Formula; Symmetry; Functional; Result
Pd₅KGe₃; No. 63; DFT (r2SCAN); net moment 0.00 μB per atom
AlYC; No. 63; DFT (r2SCAN); volume 17.9 Å³ per atom
InAuTh; No. 216; DFT (r2SCAN); volume 27.3 Å³ per atom
Cs3Ni3In5; R-3m; r²SCAN+rVV10; calculated band gap 0.00 eV
CdMg₃Te₄; No. 121; DFT (r2SCAN); electronic permittivity by r2SCAN 5.47
Hg₂SiS₄; No. 121; HSE06+D3; calculated band gap 2.08 eV
Ga₅Se₇; No. 148; hybrid DFT (HSE06); calculated band gap 0.00 eV
AlGa₂InO₆(100); No. 12; DFT (r2SCAN); surface energy 0.59 J/m²
AlPt₄Te₄Br₃(0001); No. 164; r²SCAN+rVV10; surface energy 0.06 J/m²
Al₅Ga₂RbO₂N₆; No. 119; r²SCAN+rVV10; calculated band gap 3.80 eV
Mg₅PbAg₁₂Ge₆Se₂₄; No. 1; HSEsol; net moment 0.00 μB per atom
Tc₃W₂(211); No. 136; DFT (r2SCAN); surface energy 3.31 J/m²